Calculated properties

tetragonal Fe2ZrGe2 (#139) by PBEsol => spin polarisation in the vicinity of the Fermi level -52.46 %
cubic IrMn7 (#225), +0.5% uniaxial strain parallel to [001] by PBEsol (remark: doubtful) => spin polarisation in the vicinity of the Fermi level 6.47 %
tetragonal Ti5Co4Ag (#123), +0.5% uniaxial strain parallel to [110] by PBEsol (remark: doubtful) => spin polarisation in the vicinity of the Fermi level 11.61 %
orthorhombic NbMoTi2O8 (#21) by LDA => spin polarisation in the vicinity of the Fermi level 42.78 %, largest on-site spin moment 1.105 μB
rhombohedral HfTi2Cr2N5 (#166) by BEEF-vdW (remark: not the ground state; doubtful) => spin polarisation in the vicinity of the Fermi level -15.18 %
cubic CoPt7 (#225) by HISS => spin polarisation in the vicinity of the Fermi level -32.58 %, largest on-site spin moment 2.549 μB
tetragonal MnCu4Cd5 (#123) by rSCAN (remark: doubtful) => spin polarisation in the vicinity of the Fermi level -10.70 %
rhombohedral CrAs2Se6 (#146) by TM (remark: doubtful: the average over energy may be far from the value at the Fermi level itself, and can even change the other way) => spin polarisation in the vicinity of the Fermi level 63.10 %
tetragonal PrRhNiSnSb (#129) by PBEsol => spin polarisation in the vicinity of the Fermi level 72.76 %, largest on-site spin moment 1.990 μB
hexagonal MnFe6Ge (#187), +3.6% uniaxial strain parallel to [11-20] by PBEsol (remark: doubtful) => spin polarisation in the vicinity of the Fermi level 10.38 %, largest on-site spin moment 2.583 μB, energy relative to the unstrained structure 8.972 meV per atom, uniaxial stress (+ tensile, − compressive) 6.748 GPa
trigonal NiTi (#157) by r2SCAN => spin polarisation in the vicinity of the Fermi level 21.91 %, largest on-site spin moment 0.364 μB
rhombohedral TiInF6 (#166) by PBEsol => spin polarisation in the vicinity of the Fermi level 6.31 %
cubic TaNi7 (#225), +3% uniaxial deformation along [110], cell otherwise fixed by r2SCAN (remark: doubtful) => spin polarisation in the vicinity of the Fermi level -78.54 %, largest on-site spin moment 0.999 μB, energy relative to the unstrained structure 10.29 meV per atom, uniaxial stress (+ tensile, − compressive) 9.647 GPa
hexagonal ErV2 (#191) by HSE06 => spin polarisation in the vicinity of the Fermi level 0.42 %, largest on-site spin moment 3.015 μB
hexagonal Y2Co6Al3B (#187), -3% uniaxial strain parallel to [0001] by HSE06 (remark: doubtful) => spin polarisation in the vicinity of the Fermi level 52.16 %, energy relative to the unstrained structure 6.145 meV per atom, uniaxial stress (+ tensile, − compressive) -3.905 GPa
EuTaS4 (C2/c) by PBEsol => spin polarisation in the vicinity of the Fermi level 83.44 %, largest on-site spin moment 6.275 μB
V2Pt2Se5Te3 (P3m1) by r²SCAN+rVV10 => spin polarisation in the vicinity of the Fermi level 65.29 %, largest on-site spin moment 1.680 μB
orthorhombic MnCr6Al6 (#71) by LDA (remark: doubtful) => spin polarisation in the vicinity of the Fermi level 6.83 %
EuCa6 (R-3) by r2SCAN => spin polarisation in the vicinity of the Fermi level 13.61 %, largest on-site spin moment 6.699 μB
cubic SrVO3 (#221) by WC (remark: doubtful: the k-mesh, or the interpolation on it, may be too coarse) => spin polarisation in the vicinity of the Fermi level 11.92 %, largest on-site spin moment 0.244 μB
monoclinic Fe2Te (#12) by PBEsol => spin polarisation in the vicinity of the Fermi level -30.69 %, largest on-site spin moment 2.295 μB
rhombohedral Ba2CoB2O6 (#166), +3.6% equibiaxial strain in (0001) by optB88-vdW => spin polarisation in the vicinity of the Fermi level -99.95 %, largest on-site spin moment 2.596 μB
trigonal MoSn3Te8 (#156) by LDA => spin polarisation in the vicinity of the Fermi level 4.85 %
monoclinic Na2ScTiSe4 (#10) by LAK => spin polarisation in the vicinity of the Fermi level 100 %, largest on-site spin moment 0.860 μB
orthorhombic CePtIn2 (#63) by r2SCAN => spin polarisation in the vicinity of the Fermi level 62.65 %, largest on-site spin moment 0.870 μB
tetragonal Ca3Fe2O5I2 (#139) by PBEsol => spin polarisation in the vicinity of the Fermi level -38.97 %, largest on-site spin moment 2.786 μB
hexagonal Mn6NiBi2 (#189), -3% equibiaxial strain in (10-10) by TM (remark: doubtful) => spin polarisation in the vicinity of the Fermi level 15.19 %
KReF6 (Fm-3m) by r2SCAN => spin polarisation in the vicinity of the Fermi level 100 %, largest on-site spin moment 1.687 μB
tetragonal La2Rh4CoAs3 (#115) by r2SCAN (remark: doubtful) => spin polarisation in the vicinity of the Fermi level -25.69 %, largest on-site spin moment 2.120 μB
hexagonal Fe3Sn2Ge (#191), parallel (FM) spin order by LDA (remark: doubtful) => spin polarisation in the vicinity of the Fermi level -40.08 %
orthorhombic CrGeO3 (#51), spin-polarized, FM by rVV10 (remark: doubtful) => spin polarisation in the vicinity of the Fermi level 60.59 %
hexagonal MnCo3 (#194) by PBEsol (remark: doubtful) => spin polarisation in the vicinity of the Fermi level 44.70 %